| formula | symmetry | method | lowest Γ-point phonon frequency excluding acoustic modes (imaginary reported as negative) [1/cm] |
|---|---|---|---|
| In3SiCP2N | Pm | MACE-MPA-0 (machine-learned potential) | 60.37 |
| rubidium mercury aluminum telluride RbHg2AlTe4 | I222, orthorhombic | PBEsol | 18.22 |
| LaZr2Ir2 intermetallic | I4/mmm, tetragonal | PET-OMat-S (machine-learned potential) | 66.12 |
| Zr6PtAl2 intermetallic | P-62m, hexagonal | MACE-MPA-0 (machine-learned potential) | 75.42 |
| gold zinc silicide Au5Zn4Si | P4/mmm, tetragonal | PET-OMat-S (machine-learned potential) | 25.92 |
| MgGa6Al | P4/mmm | PBEsol | 39.37 |
| calcium lutetium tungsten oxide Ca2LuWO6 | C2/m, monoclinic | PET-OMAD-S (machine-learned potential) | 88.87 |
| NbV4Au5 intermetallic | P4/mmm, tetragonal | PET-OMat-S (machine-learned potential) | 40.70 |